DFT results

According to rev-vdW-DF2//r²SCAN+rVV10, clean amorphous InGaZnO<sub>4</sub> with adsorbed AsH<sub>3</sub> (non-dissociative adsorption, θ = 0.86 nm⁻²) (remark: not checked against measurements; one small patch, and a learned potential made the glass) has an E<sub>ad</sub> (negative values indicate attraction to the surface) of -0.83 eV.